Simulation summary

| compound | space group | system | functional | result |
|---|---|---|---|---|
| NdIr2 | Fd-3m | - | DFT (r2SCAN) | reflectance dip wavelength 480 nm; reflectance R(λ_dip) 56 % |
| Li₂PdPb₂ | Fddd | - | DFT (r2SCAN) | principal EFG component V_zz at the Li site 0.07 ×10²¹ V/m²; asymmetry parameter η of the Li EFG tensor 0.77; unsigned quadrupole coupling constant (QCC) of Li 0.069 MHz; highest Li NQR frequency 0.038 MHz; principal EFG component V_zz at the Pd site -0.34 ×10²¹ V/m²; asymmetry parameter η of the Pd EFG tensor 0.12 |
| C₁₄H₁₉N₂O₂ | Cc | - | r2SCAN+rVV10 | enthalpy of formation -0.2 eV/atom |
| Au₈GeSb₂ | C2/m | - | DFT (r2SCAN) | Re ε_r at 633 nm wavelength -20; imaginary part of the dielectric function at 633 nm 22 |
| ZrAu₈ | I4/mmm | - | DFT (r2SCAN) | worst-axis ρ_0λ 16.5 ×10⁻¹⁶ Ω m² |
| Sc4Mg3Zr | P4/mmm | - | DFT (r2SCAN) | N(E_F) 0.85 per eV per atom |
| CrCoRuSi | F4̄3m | 99Ru Mössbauer spectrum | DFT (r2SCAN) | Ru Mössbauer isomer shift with respect to ruthenium metal -0.14 mm/s; quadrupole coupling eQV_zz at the Ru site 0.00 mm/s |
| Zr₂TiFe₄As₄ | Pm | - | DFT (r2SCAN) | average Bader volume of Zr 14.1 Å³; average Bader volume of Ti 10.7 Å³; average Bader volume of Fe 13.1 Å³; average Bader volume of As 22.0 Å³ |